Simulation summary

According to hybrid DFT (HSE06), orthorhombic ZrWMo2O8 (space group Cmc2_1) has a mean atomic volume of 12.1 A^3/atom.